First-principles data

F_N substitutional defect in the TiN(001)/m-HfO2(010)/TiN(001) heterostructure with 7.5 O/nm² in excess, at interface 1, in the electrode monolayer next to the oxide, with 5 Ti–defect bonds, 9.4×10¹³ cm⁻²; PBEsol (remark: one site in one model; includes a wider rearrangement of the stack; not checked against measurements); formation energy at the electrode's Fermi level (against F2 molecules and N2 molecules) -3.72 eV
Hf on Mo's site in a stack of monoclinic HfO2(010) between Mo(110) electrodes with 5.6 more O per nm², outermost electrode layer at interface 1, site coordinated by 9 Mo + 2 O, 9.4×10¹³ cm⁻²; LAK (remark: one site in one model; not checked against measurements); formation energy at the electrode's Fermi level (against hcp Hf and bcc Mo) -1.54 eV
Al_Si in an amorphous HfO2/amorphous SiO2 stack between TiN(001) electrodes with 1.7 excess O per nm², 2.9 Å from the electrode's outer plane at interface 2 (with the amorphous SiO2), at a site bonded to 4 O, 8.6×10¹³ per cm²; LAK (remark: one site in one model; not checked against measurements); formation energy at the electrode's Fermi level (against fcc Al and Si) -0.93 eV
Cl on O's site in a stack of amorphous HfO2 between Ru(0001) electrodes, 8.6 Å from the electrode's outer plane at interface 1, in the amorphous HfO2, at a site bonded to 3 Hf, 10.5×10¹³ per cm²; r2SCAN (remark: one site in one model; includes a wider rearrangement of the stack; not checked against measurements); formation energy at the electrode's Fermi level (against Cl2 molecules and O2 molecules) 1.72 eV